formula; space group; system; method; remark; result
monoclinic VTi3Si3Ge; Pm, no. 6; -; r2SCAN+SOC; doubtful: it includes the strain energy of another functional's geometry; formation energy -0.44 eV/atom
ScLuO3; R32; -; PBE; -; calculated min. direct gap 4.354 eV
tetragonal W3MoO12; P4/mmm, no. 123; +1% (001) biaxial strain, out-of-plane dimension fixed; PBEsol; -; "mean nearest-neighbor separation 1.910 angstrom; d_min(W–first shell) 1.901 angstrom; longest W bond length in the first coordination shell 1.925 angstrom"
Al4TeSe2S; P3m1; +1.6% uniaxial strain along [1-100]; r2SCAN+D3(BJ); -; hole eff. mass (directional harmonic avg.) 0.319 m0